First-principles data

the Σ61 (11 1 0)[001] symmetric tilt grain boundary in bcc Ta | RPBE (remark: not checked against measurements) | work of separation into two free surfaces: 3.93 J m⁻²
MoSi2 [I4/mmm], (111) surface, C11b structure, 16.3 Å slab, relaxed in the 1×1 cell, cut between atomic planes 0.37 Å apart, with Si outermost on both sides, for the Mo atom 0.53 Å below the outermost atom | r2SCAN | outward relaxation relative to the bulk-terminated position: -0.09 angstrom | lateral atomic relaxation from the bulk-truncated position: 0.03 angstrom | QTAIM atomic charge: 0.16 e | nearest Mo–Si separation: 2.449 angstrom
aqueous [Ce(HO2)2(H2O)5]²⁺, distorted tricapped trigonal prismatic, singlet, ligand bound by 2 O and 2 OH, protonated at coordinated O ×2; ligand, in any protonation state: peroxide | ωB97M-V/SMD//B3LYP-D4 with no outer waters | Wiberg bond order between cerium and the coordinating oxygen of the ligand: 0.94 | Wiberg bond order from Ce to the ligand's OH: 0.35 | smallest Ce–O(water) Wiberg bond index (WBI): 0.33 | largest Ce–water Wiberg bond order: 0.38
gas-phase reaction Zr(vinyl)4 → Zr(vinyl)3 + vinyl | ωB97M-V//PBE0-D3(BJ) (remark: not checked against measurements) | bond dissociation enthalpy, ΔH_298: 312.2 kJ/mol | ΔG_rxn at 298 K and 1 bar: 265 kJ/mol | ΔG_rxn at 500 K and 1 bar: 229 kJ/mol | ΔG_rxn at 700 K and 1 bar: 194 kJ/mol
rocksalt MgO with 8 Mg replaced by Sr in a supercell of 16 formula units, stress-free P1 structure, one SQS configuration, axes of the pseudocubic cell with a ≤ b ≤ c | LDA (remark: the same calculation in PBEsol on the r2SCAN+rVV10 structure missed its lab check) | optical dielectric constant along the a axis: 3.66 | electronic dielectric constant ε_∞ along b: 3.64 | high-frequency dielectric constant along c: 3.63
T-phase (P42/nmc) ZrO2 (112) film with 12 layers of metal ions and vacuum on both sides, orientation given in the axes of a 3.6 × 3.6 × 5.2 Å cell, both faces clean | PBEsol on r²SCAN+rVV10 geometries (remark: not checked against measurements) | surface energy σ (mean of both faces): 1.56 J m⁻² | total energy relative to the bulk m-phase (P21/c): 379.3 meV per cation | E(parent bulk) − E(monoclinic P21/c bulk): 78.7 meV per cation | magnitude of the vacuum-level offset between the two faces: 0.00 eV
amorphous In-Ga-Zn oxide (In:Ga:Zn = 4:2:3), O atom (bonded to 3 In and 1 Zn; 2.85 Å from the defect) at interstitial H (charge +1; as a hydroxyl; nearest metals Zn at 2.3 Å, Zn at 2.4 Å, In at 2.7 Å, In at 2.8 Å and Ga at 2.9 Å) | r2SCAN (remark: not checked against measurements; a learned potential made the glass; the structure isn't a minimum in HSE06; includes a lasting rearrangement of the glass; without the cell's charged background, about 0.2 eV higher per unit of positive charge; with the core hole its sign may differ) | initial-state oxygen 1s core-electron binding energy minus its mean value in the film without defects: 0.04 eV | initial-state O 1s core-level shift (CLS) from the same atom's binding energy in the pristine structure: 0.38 eV
polar orthorhombic ZrO2 (space group 29) with a cation-site Ge fraction of 6.25%, (001) film, biaxial strain ε = 0%, one quasi-random cation arrangement in a Zr30Ge2O64 cell | r²SCAN+rVV10 | mean Bader charge on Ge atoms: 2.52 e | mean Bader charge on Zr atoms: 2.69 e | mean Bader charge on O atoms: -1.34 e
gaseous Si(NMe2)2(OEt), name: bis(dimethylamido)(ethoxo)silicon | ωB97M-V//ωB97X-D3(BJ) | Si(3p) character of the hole left by vertical ionisation: 37 % | Si(3s) character of the hole left by vertical ionisation: 20 % | N(2p) character of the hole left by vertical ionisation: 19 % | O(2p) character of the hole left by vertical ionisation: 8 % | C(2p) character of the hole left by vertical ionisation: 4 % | H(1s) character of the hole left by vertical ionisation: 4 %
reaction SiF* + H* → HF* + Si* on Si/Ti-terminated Ti5Si3(0001) | optB88-vdW//rev-vdW-DF2 (remark: not checked against measurements; the program warned about an electronic state) | reaction energy at infinite separation of the adsorbed species: 2.19 eV
an isolated pair of neutral Na and Ru atoms, lowest electronic state found, relative to the separate atoms | scalar-relativistic CCSD(T) (remark: not checked against measurements) | E_int at R = 0.25 Å: 5556.7 eV | E_int at R = 0.3 Å: 3618.5 eV | E_int at R = 0.35 Å: 2485.6 eV | E_int at R = 0.4 Å: 1783.2 eV | E_int at R = 0.45 Å: 1306.6 eV | E_int at R = 0.5 Å: 954.7 eV
a-Si3N4 surface at coverages of 4.3 nm⁻² for NH2 and 4.3 nm⁻² for NH, O atom (bonded to 2 O) of intact adsorbed O3, θ = 0.86 nm⁻² | r²SCAN ΔSCF on r²SCAN+rVV10 geometries (remark: not checked against measurements; one small patch, and a learned potential made the glass; the surface is metastable, as it has a lower form; at best metastable, as a reacted form is lower) | initial-state part of the O 1s shift (relative to O bonded to 2 O in gaseous O3): -6.04 eV
silicon (100) surface in the 2×1 reconstruction with one hydrogen atom bonded to each dimer atom, surface Si atom (bonded to 3 Si, and to Si of the adsorbate; level with the adsorbate-free surface's top heavy atom) beside the adsorbed product of the step Si-H* + Si(OEt)4 → Si-Si(OEt)3* + EtOH, θ = 0.85 nm⁻² | r²SCAN ΔSCF on r²SCAN+rVV10 geometries (remark: its lab check passed, but had no case like this; the product may have lower forms) | binding energy E_b of the silicon 2p3/2 level with respect to the vacuum level of the surface without adsorbates (calibrated to one measured line): 103.86 eV | E_B(Si 2p3/2) − E_B(substrate Si 2p3/2): 0.01 eV | initial-state term of ΔE_B(Si 2p3/2) relative to the substrate line: -0.13 eV | final-state contribution to the Si 2p3/2 core-level shift relative to the substrate peak: 0.14 eV
the gas-phase dissociation ZrMe(OMe) → ZrMe + OCH3 | B2GP-PLYP-D3(BJ)//ωB97X-D3(BJ) (remark: not checked against measurements; a ground state's spin is unsure; spin-contaminated) | BDE(0 K): 5.09 eV
hexagonal La2O3 [P-3m1], Pd_{La} center | r2SCAN | nearest-neighbour Pd–O distance, charge state -3: 2.06 angstrom | distance of the Pd atom from the lattice site, charge -3: 1.19 angstrom
CF4* → CF3* + F* on Mo(110) | rev-vdW-DF2 (remark: this method missed its lab check) | E_TS − E_IS, with the adsorbed reactant as initial state: 1.06 eV | transition-state energy relative to the gas-phase reactant: 0.92 eV
180° domain wall lying on (11-20) in R3c LiNbO3, Y-wall, +1% biaxial strain in the plane normal to the polar axis | r2SCAN | wall thickness 2ξ for a tanh profile: 2.6 angstrom
Ruddlesden-Popper Ba2HfO4, (001) film at -2% biaxial strain, space group I4/mmm, the ideal Ruddlesden-Popper cell's axes a ≤ b | PBEsol (remark: the same calculation in PBEsol on the r2SCAN+rVV10 structure missed its lab check) | optical dielectric constant along the a axis: 4.45 | electronic dielectric constant ε_∞ along b: 4.45 | high-frequency dielectric constant along c: 4.52
CH2C(CH)NH2(ads) on β-Mo2N(001) (Mo/N-term.) | rev-vdW-DF2 (remark: the program warned about an electronic state) | nearest-neighbour C_ads–Mo_surf distance: 2.14 angstrom | nearest-neighbour H_ads–Mo_surf distance: 2.15 angstrom | nearest-neighbour N_ads–Mo_surf distance: 2.21 angstrom | maximum C-H bond length within the adsorbate: 1.15 angstrom | longest intra-adsorbate C-C bond length: 1.44 angstrom | C–N bond length in the adsorbate: 1.45 angstrom
electron-impact ion-pair formation from gas-phase RhF(OH) giving Rh(OH)⁺ and F⁻ | ωB97M-V//ωB97X-D3(BJ) (remark: not checked against measurements; a ground state's spin is unsure) | thermodynamic threshold (T = 0 K): 9.40 eV
gaseous SnH3(vinyl)⁻, doublet, anion of: trihydrido(vinyl)tin | ωB97X-D3(BJ) (remark: the ion is at best metastable) | shortest distance from the central tin atom to a ligand hydrogen atom: 1.756 angstrom | maximum centre-to-ligand Sn–H distance: 1.882 angstrom | Sn–C distance (center to ligand): 2.275 angstrom | smallest C–Sn–H bond angle: 93 degrees | maximum C–Sn–H valence angle: 164 degrees | smallest ∠(H–Sn–H): 94 degrees
amorphous-phase In2O3, O atom (bonded to 4 In at 2.11 to 2.30 Å), sample 2, generated by quenching, no defect introduced | HSE06 on r²SCAN geometries (remark: such values missed their lab check; a learned potential made the glass) | electric quadrupole coupling constant C_Q of the O-17 nucleus: -2.18 MHz
a-InGaZnO (In:Ga:Zn = 3:1:2), O atom (bonded to 3 In; 2.70 Å from the defect) at an O vacancy holding two H (charge 0; as two H on metals; the missing O was bonded to 2 In and 1 Ga; nearest metals In at 1.8 Å, Ga at 2.1 Å, In at 2.4 Å, Ga at 3.1 Å and Zn at 3.4 Å) | r2SCAN (remark: such values missed their lab check; a learned potential made the glass; includes a lasting rearrangement of the glass) | electric quadrupole coupling constant C_Q of the O-17 nucleus: 5.19 MHz | EFG asymmetry parameter η: 0.50
gas-phase dissociative ionization e⁻ + Rh(acac)3 → Rh(acac)2 + acac⁺ (rearranged) + 2 e⁻, acac: acetylacetonato | ωB97M-V//ωB97X-D3(BJ) (remark: not checked against measurements) | thermodynamic threshold (T = 0 K): 11.13 eV